Simulation summary

We ran LAK ΔSCF on r²SCAN geometries on a Ga atom (neighbours O at 1.77, 1.84, 1.89 and 1.93 Å; nearest metal Ga at 3.11 Å; 2.41 Å from the defect) at interstitial H (charge +1; as a hydroxyl; nearest metals Ga at 2.4 Å, Ga at 2.5 Å, Ga at 2.7 Å, Ga at 3.0 Å and Ga at 3.5 Å) in a-Ga2O3 (remark: not checked against measurements; a learned potential made the glass; includes a lasting rearrangement of the glass; without the cell's charged background, about 0.2 eV higher per unit of positive charge) and found that its XPS chemical shift ΔEb of the Ga 2p level relative to its mean in the defect-free film is -0.31 eV.
We ran HSE06 ΔSCF on r²SCAN geometries on a Ga atom (neighbours O at 1.85, 1.89 and 1.94 Å; H at 1.56 Å; nearest metal In at 3.02 Å; 1.56 Å from the defect) at an O vacancy holding one H (charge +1; as H on metal; the missing O was bonded to 3 Ga; nearest metals Ga at 1.6 Å, Ga at 2.8 Å, Ga at 2.9 Å, In at 3.1 Å and Ga at 3.5 Å) in amorphous oxide of In and Ga in the atomic ratio 1:2 (remark: not checked against measurements; a learned potential made the glass; without the cell's charged background, about 0.2 eV higher per unit of positive charge) and found that its XPS chemical shift ΔEb of the Ga 2p level relative to its mean in the defect-free film is -0.10 eV.